Simulation summary

formula; space group; method; remark; formation energy [eV per atom]
Ti2SSe2Te; No. 156; SCAN+rVV10; -; -1.2
Ga7NAs6; No. 160; LDA; doubtful: it includes the strain energy of another functional's geometry; -0.2
Ta-Ti-Mo compound TaTiMo10; No. 2; HSE06; -; -0.1
Mg2Cd2Zn2Se5S; C2; LDA; doubtful: it includes the strain energy of another functional's geometry; -0.8